formula; space group; case; method; remark; κL (300 K, defect IFC perturbation only) [W/m·K]
ZnInGaO4; R3m; B on In's site, ordered model, charge +3, 1 unpaired electron, B relaxed off the site, no free-carrier scattering, 1e20 defects/cm³, averaged over directions; r²SCAN + T-matrix and Boltzmann transport; "this method missed its lab check on dopants that give free carriers; the defect's scattering is probably a little low; leaves out scattering by the defect's spin or reorientation; the real, disordered material conducts heat much less well"; 14.5